Relaxed structures from a DFT study of interstitial C near the interface of Al2O3 on 4H-SiC(0001)

They can include metastable forms and reference structures, such as a clean host or a free molecule. Learned potentials proposed many of the starting structures, and made any amorphous part.

A periodic cell (Al50C76H4O81Si75, charge +1, net moment 1 μB), relaxed in r2SCAN:
286
Lattice="11.0974 0 0 -0.4268 11.0892 0 0.2194 0.2714 24.2736" pbc="T T T"
C 8.169 0.781 0.125
C 10.317 3.059 0.214
C 7.308 3.73 0.208
C 4.279 4.417 0.164
C 6.484 6.64 0.211
C 3.44 7.495 0.227
C 0.431 8.188 0.184
C 5.58 9.612 0.17
C 0.046 0.075 0.29
C 5.166 1.498 0.309
C 1.287 5.203 0.327
C 8.668 8.901 0.256
C 2.579 10.456 0.267
C 2.206 2.314 0.367
C 9.455 5.963 0.415
Si 4.743 6.167 0.74
Si 6.476 0.247 0.796
Si 8.598 2.505 0.786
Si 5.603 3.251 0.83
Si 1.716 6.978 0.768
Si 6.883 8.386 0.779
Si 0.449 1.824 0.876
Si 7.727 5.433 0.888
Si 3.916 9.187 0.876
Si 0.862 9.88 0.86
Si 8.989 10.668 0.858
Si 3.483 1.051 0.969
Si 2.635 4.032 0.982
Si 10.703 4.724 1.029
Si 9.905 7.685 0.966
C 1.808 6.894 2.649
C 6.454 0.281 2.726
C 8.595 2.516 2.728
C 5.599 3.251 2.744
C 4.75 6.201 2.694
C 6.894 8.426 2.71
C 3.464 1.035 2.82
C 0.482 1.794 2.777
C 2.622 3.992 2.836
C 7.733 5.458 2.783
C 9.862 7.697 2.828
C 3.873 9.176 2.758
C 0.9 9.917 2.763
C 9.016 10.654 2.762
C 10.728 4.745 2.869
Si 5.174 7.929 3.338
Si 2.139 8.64 3.321
Si 1.746 0.547 3.404
Si 9.858 1.293 3.389
Si 6.886 2.014 3.358
Si 3.913 2.761 3.423
Si 0.908 3.505 3.442
Si 9.007 4.237 3.417
Si 6.025 4.975 3.376
Si 3.066 5.723 3.364
Si 0.096 6.521 3.378
Si 8.148 7.191 3.393
Si 10.299 9.418 3.429
Si 7.306 10.152 3.371
Si 4.324 10.88 3.397
C 0.887 7.785 4.754
C 1.738 0.57 5.303
C 9.852 1.317 5.297
C 6.872 2.022 5.275
C 3.905 2.749 5.314
C 0.917 3.515 5.329
C 9.031 4.277 5.316
C 6.031 4.977 5.284
C 3.077 5.693 5.291
C 0.071 6.561 5.35
C 8.124 7.213 5.296
C 5.154 7.924 5.264
C 2.083 8.652 5.308
C 10.236 9.481 5.33
C 7.276 10.161 5.28
C 4.278 10.86 5.297
Si 6.431 0.293 5.917
Si 3.452 1.03 5.932
Si 0.458 1.791 5.942
Si 8.573 2.534 5.931
Si 5.61 3.256 5.924
Si 2.632 3.966 5.944
Si 7.728 5.487 5.931
Si 4.78 6.204 5.93
Si 6.853 8.446 5.923
Si 3.901 9.133 5.945
Si 8.96 10.698 5.935
Si 10.745 4.724 5.967
Si 9.78 7.763 5.963
Si 0.836 9.984 5.966
Si 1.896 6.816 6.087
C 6.429 0.298 7.803
C 3.453 1.04 7.813
C 0.47 1.783 7.825
C 8.562 2.53 7.82
C 5.604 3.269 7.812
C 2.614 3.998 7.829
C 10.719 4.748 7.835
C 7.73 5.491 7.812
C 4.746 6.22 7.821
C 9.848 7.717 7.822
C 6.857 8.44 7.812
C 3.871 9.165 7.826
C 0.892 9.912 7.831
C 8.984 10.675 7.819
C 1.762 6.942 7.887
Si 5.166 1.542 8.438
Si 8.122 0.801 8.454
Si 2.184 2.271 8.462
Si 10.271 3.004 8.451
Si 7.302 3.783 8.47
Si 4.327 4.491 8.459
Si 1.326 5.199 8.502
Si 9.427 5.992 8.461
Si 6.457 6.712 8.472
Si 3.485 7.448 8.5
Si 0.452 8.191 8.472
Si 8.556 8.95 8.461
Si 5.587 9.668 8.472
Si 2.599 10.416 8.469
Si 10.7 11.145 8.457
C 8.106 0.791 10.346
C 5.166 1.555 10.306
C 10.262 2.994 10.329
C 9.449 6.006 10.326
C 8.561 8.946 10.332
C 10.716 11.123 10.334
C 2.19 2.281 10.366
C 7.31 3.804 10.382
C 4.32 4.491 10.35
C 1.323 5.204 10.386
C 6.458 6.709 10.354
C 3.454 7.444 10.38
C 0.474 8.165 10.354
C 5.575 9.66 10.373
C 2.601 10.423 10.366
Si 0.467 1.769 10.921
Si 8.541 2.511 10.915
Si 5.611 3.268 10.945
Si 8.983 10.666 10.93
Si 6.394 0.301 10.993
Si 3.481 1.066 10.973
Si 2.62 4.001 10.972
Si 10.678 4.732 10.962
Si 4.762 6.218 10.974
Si 1.743 6.923 10.99
Si 9.846 7.728 10.979
Si 6.863 8.429 11.015
Si 3.872 9.172 10.982
Si 0.898 9.886 10.969
Si 7.777 5.546 11.051
H 0.5 1.728 12.393
O 10.573 4.682 12.541
H 4.734 6.188 12.464
O 6.174 0.349 12.62
O 3.621 1.151 12.644
O 8.422 2.456 12.571
O 5.592 3.194 12.612
O 2.762 4.017 12.646
O 1.822 6.877 12.647
O 9.741 7.905 12.627
O 6.899 8.296 12.611
O 3.754 9.263 12.629
O 0.882 9.68 12.607
O 9.063 10.748 12.559
O 7.994 5.714 12.677
Al 4.249 10.837 13.5
Al 3.983 2.892 13.592
Al 8.106 7.443 13.576
Al 9.348 4.124 13.678
Al 1.998 8.494 13.702
Al 10.173 9.443 13.714
Al 9.569 1.058 13.77
Al 6.898 2.372 13.768
Al 2.552 5.436 13.95
O 10.326 2.638 14.132
O 10.504 11.14 14.405
O 7.962 1.038 14.612
O 5.132 1.937 14.641
O 7.732 3.781 14.601
O 8.694 8.926 14.625
O 2.711 10.165 14.61
O 3.932 4.402 14.738
O 2.877 7.101 14.737
O 0.463 8.748 14.788
O 2.057 1.737 14.855
Al 1.114 11.109 14.886
O 1.258 4.581 14.965
Al 0.705 2.836 15.054
O 9.756 5.251 15.057
O 5.16 10.457 15.142
O 7.613 6.835 15.246
Al 7.927 5.15 15.741
Al 6.691 11.182 15.785
Al 0.129 5.517 15.989
Al 3.831 9.624 16.078
Al 8.145 8.394 16.231
Al 4.75 1.392 16.263
Al 4.448 4.416 16.423
Al 2.846 7.178 16.498
O 10.959 2.402 16.62
Al 0.377 8.627 16.616
O 0.596 10.715 16.619
O 0.984 6.9 16.651
O 6.241 4.401 16.759
O 4.534 8.01 16.826
O 6.41 1.391 16.896
O 2.316 8.901 16.858
O 7.373 10.021 16.906
O 3.478 11.135 17.031
O 4.066 2.795 17.137
O 9.705 8.466 17.152
O 8.884 5.07 17.322
O 3.26 5.548 17.268
Al 0.232 0.975 17.582
O 0.342 4.712 17.639
Al 6.856 2.959 17.693
Al 10.036 3.576 17.744
O 7.293 7.452 17.722
Al 1.921 10.469 17.86
O 8.534 2.628 18.089
Al 5.627 7.779 18.21
O 1.853 1.134 18.381
Al 1.879 5.184 18.406
Al 8.646 6.484 18.364
O 9.662 11.212 18.546
Al 3.296 2.139 18.581
O 0.582 9.079 18.611
Al 7.122 10.311 18.688
O 5.542 9.486 18.882
Al 9.899 9.084 18.972
O 10.652 2.584 19.2
O 2.393 3.578 19.201
Al 9.15 1.456 19.395
O 6.169 3.46 19.355
O 9.829 7.245 19.421
O 2.679 10.035 19.367
O 4.611 1.196 19.467
O 5.36 6.453 19.511
O 7.371 0.812 19.555
O 8.189 9.301 19.617
O 1.694 6.447 19.676
Al 4.307 10.477 19.66
O 8.137 5.511 19.768
Al 1.789 8.42 19.814
Al 6.476 5.116 19.94
Al 1.026 2.824 20.084
Al 5.932 2.041 20.445
O 3.41 8.149 20.556
Al 9.44 6.281 20.918
O 1.522 1.362 21.035
O 10.216 9.697 20.961
Al 4.428 6.901 21.054
O 9.62 1.168 21.198
O 0.662 4.168 21.15
Al 1.496 5.799 21.406
Al 8.518 9.184 21.408
O 4.524 10.345 21.426
Al 11.156 0.269 21.485
O 1.381 9.057 21.509
O 4.428 2.557 21.594
O 3.419 5.48 21.599
O 11.025 6.831 21.736
O 8.302 7.393 21.719
O 7.205 2.334 21.794
O 6.447 5.143 21.781
O 5.756 7.884 21.826
O 9.248 4.676 22.011
Al 3.038 9.342 22.001
O 7.274 10.361 21.968
Al 2.993 1.437 22.109
Al 8.263 0.941 22.378
Al 7.656 3.951 22.512
Al -0.011 8.522 22.501
Al 5.756 9.595 22.472
Al 3.94 4.063 22.598
Al 6.894 6.783 22.554
Al 10.84 4.164 22.706
O 2.752 10.953 23.019
O 0.381 0.369 23.141
O 3.578 8.057 23.074
O 9.364 9.157 23.119
O 2.609 2.805 23.169
O 1.228 5.2 23.186
H 5.36 1.762 23.488
H 9.728 6.277 23.6

A periodic cell (Al50C76H4O81Si75, charge +2), relaxed in r2SCAN:
286
Lattice="11.0974 0 0 -0.4268 11.0892 0 0.2194 0.2714 24.2736" pbc="T T T"
C 8.159 0.768 0.114
C 10.302 3.041 0.197
C 7.297 3.72 0.204
C 4.267 4.41 0.164
C 6.467 6.631 0.211
C 3.412 7.484 0.242
C 0.413 8.178 0.166
C 5.577 9.602 0.163
C 0.031 0.066 0.277
C 5.159 1.49 0.308
C 1.267 5.176 0.303
C 8.655 8.888 0.256
C 2.573 10.449 0.252
C 2.198 2.3 0.356
C 9.44 5.953 0.412
Si 4.727 6.161 0.737
Si 1.672 6.946 0.743
Si 6.471 0.24 0.784
Si 8.586 2.491 0.771
Si 5.594 3.246 0.826
Si 6.874 8.373 0.776
Si 3.917 9.182 0.846
Si 0.848 9.87 0.82
Si 8.977 10.656 0.843
Si 0.439 1.813 0.859
Si 7.712 5.423 0.884
Si 3.475 1.044 0.962
Si 2.621 4.018 0.968
Si 10.681 4.701 1.008
Si 9.895 7.674 0.961
C 1.715 6.859 2.639
C 6.455 0.273 2.717
C 8.584 2.497 2.715
C 5.589 3.25 2.743
C 4.722 6.207 2.699
C 6.889 8.42 2.712
C 3.877 9.175 2.749
C 0.897 9.895 2.745
C 3.461 1.03 2.821
C 0.477 1.773 2.765
C 2.603 3.984 2.824
C 7.718 5.454 2.78
C 9.869 7.687 2.833
C 9.013 10.646 2.754
C 10.697 4.701 2.85
Si 2.153 8.583 3.084
Si 5.175 7.928 3.346
Si 1.745 0.541 3.394
Si 9.853 1.286 3.383
Si 6.88 2.012 3.352
Si 3.905 2.766 3.418
Si 0.894 3.485 3.437
Si 8.976 4.21 3.412
Si 6.007 4.979 3.378
Si 3.036 5.711 3.36
Si 0.031 6.431 3.403
Si 8.146 7.185 3.395
Si 10.286 9.422 3.404
Si 7.306 10.145 3.368
Si 4.335 10.893 3.391
C 2.073 8.253 4.938
C 1.748 0.617 5.299
C 9.859 1.303 5.294
C 6.883 2.046 5.27
C 3.904 2.772 5.309
C 0.899 3.519 5.323
C 8.987 4.239 5.308
C 6.011 5.006 5.283
C 3.053 5.696 5.279
C 0.013 6.437 5.303
C 8.16 7.211 5.296
C 5.168 7.962 5.284
C 10.308 9.446 5.314
C 7.308 10.162 5.281
C 4.361 10.957 5.293
C 2.323 9.214 5.713
Si 6.502 0.341 5.927
Si 3.475 1.071 5.943
Si 0.446 1.826 5.947
Si 8.572 2.527 5.936
Si 5.611 3.28 5.925
Si 2.618 3.97 5.941
Si 10.681 4.71 5.949
Si 7.72 5.487 5.929
Si 4.749 6.229 5.937
Si 9.86 7.71 5.94
Si 6.902 8.44 5.933
Si 8.993 10.677 5.934
Si 1.693 6.705 5.985
Si 4.158 9.305 6.076
Si 0.741 10.149 6.084
C 6.455 0.312 7.811
C 3.466 1.054 7.818
C 0.475 1.793 7.831
C 8.572 2.533 7.823
C 5.611 3.281 7.809
C 2.615 4.01 7.822
C 10.714 4.747 7.826
C 7.734 5.497 7.808
C 4.749 6.233 7.818
C 1.762 6.965 7.816
C 9.866 7.716 7.808
C 6.88 8.448 7.821
C 9.006 10.675 7.82
C 3.929 9.2 7.902
C 0.887 9.943 7.901
Si 5.183 1.557 8.447
Si 8.143 0.811 8.466
Si 2.19 2.289 8.47
Si 10.277 3.019 8.462
Si 7.31 3.791 8.473
Si 4.33 4.503 8.457
Si 1.325 5.219 8.485
Si 9.434 5.996 8.46
Si 6.464 6.718 8.475
Si 3.482 7.452 8.48
Si 0.459 8.185 8.475
Si 8.584 8.945 8.464
Si 5.647 9.688 8.527
Si 2.619 10.446 8.509
Si 10.691 11.177 8.507
C 5.178 1.565 10.311
C 10.271 3.004 10.335
C 4.327 4.503 10.345
C 9.455 6.016 10.323
C 8.579 8.953 10.335
C 8.122 0.8 10.352
C 2.2 2.295 10.368
C 7.318 3.812 10.38
C 1.329 5.22 10.372
C 6.465 6.719 10.354
C 3.456 7.458 10.366
C 0.485 8.174 10.353
C 5.602 9.675 10.405
C 2.613 10.439 10.387
C 10.723 11.142 10.368
Si 0.479 1.79 10.943
Si 8.551 2.523 10.923
Si 8.989 10.672 10.95
Si 6.411 0.32 11.013
Si 3.491 1.083 10.985
Si 5.619 3.282 10.951
Si 2.627 4.018 10.97
Si 10.687 4.745 10.963
Si 4.766 6.231 10.969
Si 1.753 6.934 10.99
Si 9.858 7.732 10.985
Si 6.883 8.432 11.029
Si 3.887 9.18 10.993
Si 0.907 9.892 10.984
Si 7.785 5.553 11.053
H 0.528 1.757 12.413
O 10.582 4.691 12.541
H 4.733 6.207 12.457
O 6.186 0.379 12.636
O 8.423 2.466 12.572
O 5.594 3.208 12.614
O 2.766 4.03 12.641
O 1.831 6.883 12.643
O 9.753 7.905 12.63
O 6.915 8.293 12.62
O 3.777 9.274 12.634
O 0.89 9.674 12.615
O 9.058 10.748 12.575
O 3.628 1.163 12.651
O 8.003 5.714 12.677
Al 4.256 10.848 13.511
Al 3.985 2.902 13.599
Al 8.119 7.438 13.585
Al 9.352 4.127 13.678
Al 1.992 8.49 13.717
Al 10.182 9.438 13.729
Al 9.577 1.056 13.788
Al 6.9 2.37 13.77
Al 2.554 5.439 13.954
O 10.334 2.64 14.126
O 10.519 11.139 14.404
O 7.97 1.04 14.621
O 5.136 1.942 14.641
O 7.736 3.78 14.601
O 8.701 8.923 14.63
O 2.71 10.167 14.612
O 3.934 4.408 14.738
O 2.874 7.103 14.739
O 0.461 8.732 14.796
O 2.068 1.75 14.855
Al 1.125 11.125 14.899
O 1.259 4.585 14.964
Al 0.71 2.841 15.054
O 9.757 5.255 15.055
O 5.16 10.465 15.148
O 7.612 6.833 15.247
Al 7.924 5.147 15.741
Al 6.697 11.182 15.79
Al 0.129 5.519 15.989
Al 3.831 9.625 16.081
Al 8.144 8.388 16.232
Al 4.756 1.389 16.262
Al 4.453 4.418 16.423
Al 2.85 7.177 16.501
O 10.957 2.395 16.612
Al 0.379 8.62 16.623
O 0.599 10.722 16.623
O 0.99 6.894 16.664
O 6.245 4.403 16.757
O 4.536 8.011 16.821
O 6.413 1.388 16.899
O 2.316 8.901 16.861
O 7.371 10.015 16.908
O 3.478 11.136 17.037
O 4.073 2.794 17.133
O 9.704 8.456 17.152
O 8.884 5.061 17.32
O 3.265 5.548 17.267
Al 0.231 0.979 17.593
O 0.341 4.702 17.635
Al 6.86 2.959 17.685
Al 10.035 3.568 17.734
O 7.294 7.446 17.721
Al 1.921 10.47 17.863
O 8.535 2.62 18.09
Al 5.629 7.774 18.201
O 1.855 1.136 18.39
Al 1.877 5.182 18.395
Al 8.647 6.476 18.359
Al 3.302 2.139 18.574
O 0.576 9.075 18.61
O 9.663 11.194 18.55
Al 7.116 10.304 18.687
O 5.539 9.478 18.884
Al 9.891 9.08 18.962
O 10.661 2.556 19.18
O 2.399 3.578 19.196
O 6.169 3.452 19.348
Al 9.148 1.445 19.388
O 9.822 7.242 19.423
O 2.676 10.025 19.369
O 4.609 1.19 19.468
O 5.358 6.445 19.5
O 7.368 0.805 19.559
O 8.184 9.295 19.616
O 1.687 6.441 19.67
Al 4.303 10.472 19.654
O 8.134 5.504 19.765
Al 1.781 8.411 19.808
Al 6.474 5.106 19.928
Al 1.034 2.808 20.062
Al 5.939 2.031 20.433
O 3.397 8.135 20.564
Al 9.43 6.273 20.913
O 1.52 1.353 21.034
Al 4.421 6.881 21.029
O 10.207 9.681 20.973
O 0.649 4.152 21.128
O 9.62 1.162 21.193
Al 1.484 5.784 21.39
Al 8.505 9.171 21.401
O 4.514 10.334 21.424
Al 11.155 0.259 21.471
O 1.371 9.056 21.503
O 4.431 2.552 21.591
O 3.41 5.47 21.595
O 11.016 6.819 21.735
O 8.286 7.382 21.718
O 7.201 2.324 21.792
O 6.433 5.132 21.775
O 5.728 7.867 21.834
O 9.237 4.666 22.009
Al 3.029 9.328 21.991
O 7.265 10.35 21.964
Al 3 1.43 22.091
Al 8.258 0.931 22.362
Al 7.645 3.942 22.503
Al 6.877 6.77 22.548
Al -0.03 8.518 22.475
Al 5.748 9.584 22.458
Al 3.94 4.056 22.586
Al 10.828 4.136 22.68
O 2.748 10.95 23.015
O 0.371 0.35 23.132
O 3.54 8.056 23.095
O 9.345 9.142 23.122
O 2.613 2.79 23.164
O 1.214 5.165 23.169
H 5.351 1.758 23.486
H 9.713 6.273 23.598

A periodic cell (Al50C76H4O81Si75, charge +2), relaxed in r2SCAN:
286
Lattice="11.0974 0 0 -0.4268 11.0892 0 0.2194 0.2714 24.2736" pbc="T T T"
C 8.188 0.791 0.104
C 5.625 9.626 0.115
C 10.328 3.069 0.216
C 7.314 3.734 0.206
C 4.282 4.425 0.167
C 6.485 6.643 0.21
C 3.436 7.504 0.239
C 0.438 8.193 0.184
C 8.686 8.903 0.247
C 2.598 10.467 0.23
C 0.055 0.088 0.274
C 5.177 1.506 0.302
C 2.216 2.324 0.363
C 1.292 5.215 0.358
C 9.46 5.967 0.423
Si 4.742 6.173 0.736
Si 6.5 0.26 0.763
Si 8.609 2.511 0.774
Si 5.609 3.26 0.826
Si 1.704 6.995 0.805
Si 6.905 8.389 0.752
Si 3.969 9.21 0.787
Si 0.873 9.891 0.818
Si 9 10.674 0.834
Si 0.46 1.833 0.87
Si 7.728 5.436 0.887
Si 3.491 1.061 0.956
Si 2.641 4.042 0.987
Si 10.703 4.725 1.036
Si 9.917 7.686 0.968
C 3.969 9.222 2.645
C 6.487 0.296 2.699
C 8.602 2.514 2.718
C 5.598 3.259 2.743
C 4.731 6.217 2.699
C 1.757 6.955 2.748
C 6.923 8.432 2.689
C 0.921 9.92 2.744
C 9.032 10.66 2.744
C 3.469 1.046 2.816
C 0.492 1.79 2.778
C 2.614 4.017 2.845
C 7.728 5.461 2.783
C 9.887 7.695 2.839
C 10.719 4.731 2.875
Si 2.269 8.704 3.084
Si 6.895 2.026 3.348
Si 5.212 7.938 3.302
Si 1.754 0.547 3.405
Si 9.865 1.296 3.385
Si 3.91 2.78 3.424
Si 8.991 4.224 3.421
Si 6.013 4.984 3.378
Si 3.045 5.748 3.405
Si 0.055 6.463 3.442
Si 8.16 7.189 3.39
Si 10.295 9.429 3.395
Si 7.321 10.156 3.354
Si 4.367 10.918 3.357
Si 0.906 3.499 3.453
C 2.597 8.802 4.933
C 5.206 7.923 5.241
C 1.736 0.526 5.317
C 9.852 1.294 5.296
C 6.871 2.032 5.266
C 3.885 2.756 5.314
C 0.896 3.493 5.337
C 8.974 4.226 5.314
C 5.994 4.987 5.284
C 3.014 5.733 5.322
C -0.01 6.415 5.332
C 8.146 7.189 5.292
C 10.223 9.428 5.299
C 7.286 10.156 5.268
C 4.342 10.934 5.269
C 1.657 8.514 5.722
Si 6.475 0.326 5.917
Si 3.454 1.036 5.939
Si 8.559 2.512 5.939
Si 5.596 3.261 5.926
Si 7.702 5.469 5.931
Si 4.737 6.215 5.938
Si 9.826 7.685 5.947
Si 6.904 8.429 5.922
Si 8.955 10.679 5.931
Si 0.451 1.785 5.954
Si 2.608 3.971 5.955
Si 10.669 4.681 5.961
Si 4.14 9.242 5.961
Si 1.632 6.684 6.104
Si 0.658 10.059 6.086
C 6.429 0.292 7.799
C 3.45 1.033 7.813
C 0.46 1.77 7.837
C 8.551 2.511 7.825
C 5.594 3.262 7.81
C 2.599 3.986 7.838
C 10.696 4.718 7.841
C 7.716 5.479 7.81
C 4.733 6.215 7.818
C 9.846 7.698 7.816
C 6.858 8.43 7.806
C 3.867 9.163 7.801
C 8.984 10.658 7.817
C 1.728 6.9 7.919
C 0.862 9.918 7.903
Si 5.163 1.538 8.442
Si 8.118 0.789 8.464
Si 2.176 2.261 8.473
Si 10.256 2.991 8.468
Si 7.292 3.771 8.476
Si 4.314 4.483 8.463
Si 1.301 5.165 8.531
Si 9.415 5.973 8.468
Si 6.446 6.701 8.471
Si 3.459 7.427 8.479
Si 0.434 8.159 8.509
Si 8.559 8.929 8.464
Si 5.594 9.66 8.481
Si 2.597 10.418 8.476
Si 10.673 11.158 8.508
C 5.159 1.546 10.306
C 10.251 2.98 10.342
C 9.436 5.996 10.331
C 6.446 6.701 10.349
C 8.556 8.935 10.334
C 8.099 0.778 10.35
C 2.184 2.267 10.373
C 7.3 3.793 10.385
C 4.309 4.483 10.352
C 1.307 5.183 10.407
C 3.439 7.438 10.364
C 0.46 8.153 10.378
C 5.567 9.649 10.368
C 2.595 10.411 10.365
C 10.702 11.119 10.369
Si 0.46 1.766 10.945
Si 8.53 2.501 10.927
Si 6.386 0.29 10.996
Si 3.477 1.054 10.98
Si 5.602 3.26 10.954
Si 2.613 3.987 10.985
Si 10.662 4.72 10.976
Si 4.749 6.213 10.968
Si 1.735 6.909 10.998
Si 9.833 7.714 10.994
Si 6.855 8.418 11.016
Si 3.864 9.157 10.982
Si 0.892 9.875 10.984
Si 8.968 10.652 10.95
Si 7.762 5.539 11.057
H 0.507 1.734 12.415
H 4.717 6.194 12.457
O 6.168 0.329 12.618
O 3.617 1.131 12.646
O 8.41 2.447 12.578
O 5.58 3.182 12.617
O 10.552 4.677 12.553
O 9.729 7.896 12.637
O 6.887 8.296 12.61
O 3.753 9.246 12.624
O 0.888 9.674 12.617
O 9.045 10.735 12.575
O 2.757 4.001 12.654
O 7.968 5.72 12.678
O 1.827 6.864 12.651
Al 4.25 10.817 13.503
Al 3.965 2.873 13.609
Al 8.09 7.44 13.582
Al 9.345 4.11 13.7
Al 1.997 8.48 13.711
Al 10.17 9.429 13.731
Al 9.564 1.045 13.784
Al 6.89 2.371 13.78
Al 2.556 5.429 13.957
O 10.325 2.626 14.139
O 10.511 11.132 14.402
O 7.956 1.034 14.617
O 5.13 1.926 14.645
O 7.728 3.779 14.606
O 8.683 8.926 14.63
O 2.713 10.157 14.608
O 3.93 4.394 14.742
O 2.882 7.096 14.739
O 2.068 1.746 14.838
O 0.459 8.723 14.789
Al 1.125 11.115 14.876
O 1.256 4.581 14.963
Al 0.709 2.838 15.054
O 9.753 5.244 15.069
O 5.165 10.44 15.137
O 7.607 6.832 15.251
Al 7.918 5.149 15.75
Al 6.688 11.173 15.786
Al 0.131 5.519 15.989
Al 3.837 9.617 16.078
Al 8.145 8.39 16.236
Al 4.751 1.392 16.271
Al 4.45 4.415 16.426
Al 2.856 7.174 16.5
O 10.972 2.403 16.622
Al 0.386 8.62 16.616
O 0.609 10.713 16.606
O 0.995 6.894 16.66
O 6.243 4.4 16.756
O 4.541 8.008 16.826
O 6.41 1.384 16.899
O 2.322 8.897 16.857
O 7.377 10.019 16.909
O 3.487 11.128 17.033
O 4.066 2.795 17.14
O 9.711 8.463 17.149
O 8.877 5.067 17.33
O 3.266 5.548 17.271
Al 0.244 0.967 17.567
O 0.339 4.715 17.637
Al 6.863 2.956 17.683
Al 10.038 3.579 17.74
O 7.302 7.452 17.726
Al 1.928 10.468 17.855
O 8.54 2.618 18.07
Al 5.636 7.782 18.205
O 1.857 1.131 18.375
Al 1.875 5.194 18.399
Al 8.654 6.484 18.366
O 9.676 11.22 18.543
Al 3.289 2.147 18.583
O 0.587 9.082 18.604
Al 7.127 10.317 18.686
O 5.55 9.488 18.884
Al 9.906 9.086 18.958
O 10.643 2.613 19.212
O 2.388 3.587 19.201
O 6.181 3.461 19.348
Al 9.16 1.465 19.385
O 9.834 7.251 19.425
O 2.684 10.033 19.366
O 4.608 1.204 19.47
O 5.37 6.453 19.505
O 7.376 0.819 19.558
O 8.201 9.307 19.608
Al 4.31 10.486 19.645
O 1.695 6.454 19.676
O 8.146 5.516 19.777
Al 1.792 8.421 19.806
Al 6.485 5.114 19.931
Al 1.021 2.846 20.087
Al 5.945 2.043 20.434
O 3.411 8.144 20.558
Al 9.442 6.287 20.918
O 1.528 1.379 21.026
Al 4.433 6.892 21.032
O 10.23 9.701 20.959
O 9.638 1.176 21.188
O 0.681 4.182 21.173
Al 1.509 5.815 21.409
Al 8.538 9.186 21.392
O 4.533 10.342 21.414
Al 11.172 0.275 21.467
O 1.387 9.064 21.503
O 4.439 2.569 21.594
O 3.425 5.482 21.596
O 11.027 6.833 21.74
O 8.299 7.402 21.72
O 7.215 2.34 21.79
O 6.446 5.144 21.779
O 5.737 7.881 21.839
O 7.304 10.371 21.942
O 9.254 4.687 22.021
Al 3.048 9.336 21.985
Al 3.001 1.457 22.089
Al 8.281 0.952 22.353
Al 5.789 9.608 22.424
Al 7.662 3.957 22.505
Al 6.891 6.784 22.547
Al -0.001 8.524 22.487
Al 3.952 4.072 22.592
Al 10.85 4.189 22.713
O 2.757 10.971 22.994
O 0.395 0.382 23.129
O 3.513 8.036 23.087
O 9.385 9.157 23.115
O 2.617 2.818 23.169
O 1.236 5.238 23.212
H 5.362 1.778 23.481
H 9.732 6.284 23.608
